DFT results

Q: What does DFT (LDA) give for SbVO$_{4}$ (space group I4$_{1}$/a, tetragonal)?
A: The electron band mass is 0.83 mₑ.

Q: What does DFT-PBEsol give for Sr$_{2}$PdZn (11$\bar{2}$0) (space group R3m, rhombohedral) (8.8 Å thin film)?
A: The N(E) within ~0.2 eV of E$_{F}$ is 0.562 states/eV per atom.

Task: estimate the DFT-r2SCAN result for a (100)-oriented film of Hf$_{3}$Si (approx. thickness 11 Å, Zr instead of the outermost Hf).
Answer: N(E) within ~0.2 eV of E$_{F}$ 0.805 states/eV per atom

Q: What does r2SCAN+SOC give for Sr$_{2}$Zn$_{2}$InGa$_{5}$ (space group C2, monoclinic)?
A: The calculated energy gap is 0.00 eV.

Q: What does DFT (LDA) give for Pd$_{2}$Cu$_{2}$Sn (space group C2/m, monoclinic)?
A: The N(E) within ~0.4 eV of E$_{F}$ is 0.378 states/eV per atom.

Q: What does DFT-HSE06 give for Mg$_{3}$ZnTe$_{4}$ (space group Cm, monoclinic)?
A: The calculated energy gap is 2.61 eV.

Q: What does r2SCAN+rVV10+SOC give for Pt$_{10}$CdSbSi$_{2}$ (space group I4/mmm, tetragonal)?
A: The formation enthalpy is -0.44 eV/atom.

Q: What does PET-OMat-S (machine-learned potential) give for CaNiSi$_{3}$ (space group I4mm, tetragonal)?
A: The lowest Γ-point phonon frequency excluding acoustic modes (imaginary reported as negative) is 150.9 cm⁻¹.

Task: estimate the DFT-PBEsol result for CuAlSSe (space group Ama2, orthorhombic) (remark: doubtful: the gap is so narrow that the bands may be inverted).
Answer: harmonic mean of the directional hole effective masses 0.322 mₑ

Task: estimate the DFT-r2SCAN result for TaPtAl (110) (space group F$\bar{4}$3m, cubic) (14.9 Å thin film).
Answer: surface energy σ 2.60 J m⁻²

Q: What does DFT-HSE06 give for a (001)-oriented film of Nb$_{3}$WMo$_{2}$ (film thickness ~14 Å, {110}-oriented with respect to the parent cubic axes, Si in place of the outermost Mo)?
A: The calculated energy gap is 0.00 eV.

Q: What does PBE0 give for Li$_{2}$MgSnS$_{4}$ (space group Pc, monoclinic)?
A: The calculated energy gap is 4.41 eV.

Q: What does DFT-r2SCAN give for WN (space group Cmcm, orthorhombic)?
A: The lattice parameter along the a axis is 2.839 Å, the b lattice parameter is 4.916 Å, the c is 11.59 Å, the crystallographic density D$_{x}$ is 16.25 g/cm3, the average nearest-neighbor distance ⟨d$_{NN}$⟩ is 2.164 Å and the mean bond length at the W site for 6-fold coordination is 2.188 Å.
In the lab, WN (phase not stated) shows a density of 15940 kg/m³.

Q: What does HSE12s give for a 2D sheet of RhTeBr (space group P2$_{1}$/m, monoclinic) (2-layer-thick film)?
A: The E$_{vac}$ − E$_{CBM}$ is 5.31 eV.

Q: What does DFT-PBEsol give for SiGeO4 (space group C2)?
A: The formation enthalpy is -2.17 eV/atom.

Q: What does DFT-PBEsol give for the (100) surface of Sr2Ni3 (space group Immm) (8.4 Å film)?
A: The electron work function is 2.84 eV.

Q: What does r2SCAN+SOC give for Hg replacing Zn (Hg$_{\mathrm{Zn}}$) in MgPd$_{9}$Zn$_{2}$ (space group P4/mmm, tetragonal) (1 out of 8) (remark: doubtful: it includes the strain energy of another functional's geometry)?
A: The energy of substitution is 0.67 eV.

Q: What does DFT (LDA) give for BeSe (space group P4/nmm, tetragonal)?
A: The calculated largest energy gap near the Fermi level is 2.514 eV and the calculated highest occupied to lowest unoccupied eigenvalue gap is 2.514 eV.
Experiment gives BeSe (adamantine, F-43m) a band gap of 4.3 eV (300 K).

Task: estimate the SCAN+rVV10 result for Hf$_{2}$CoCuGe$_{2}$ (11$\bar{2}$0) (space group P3m1, trigonal) (8.1 Å thin film) (remark: doubtful: it includes the strain energy of another functional's geometry).
Answer: surface energy σ 2.38 J m⁻²

Q: What does DFT-HSE06 give for a (001)-oriented film of GeO$_{2}$ (approx. thickness 10 Å, Se instead of the outermost O)?
A: The E$_{vac}$ − E$_{CBM}$ is 4.20 eV.

Q: What does DFT-HSE06 give for Nb replacing Hf (Nb$_{\mathrm{Hf}}$) in a sheet of HfS$_{2}$ (1 out of 16)?
A: The total magnetization of the cell is 1 Bohr magnetons and the maximum atom-resolved spin moment is 0.536 Bohr magnetons.

Q: What does TM give for Ca$_{4}$Mg (space group I4/m, tetragonal)?
A: The N(E) within ~0.2 eV of E$_{F}$ is 1.164 states/eV per atom.

Task: estimate the DFT-PBEsol result for the (110) surface of Ti2WAl (space group Fm-3m) (8.9 Å film).
Answer: calculated energy gap 0.00 eV

Q: What does OFR2 give for CuAs$_{2}$Se (space group P3m1, trigonal) (remark: doubtful: it includes the strain energy of another functional's geometry)?
A: The formation enthalpy is -0.06 eV/atom.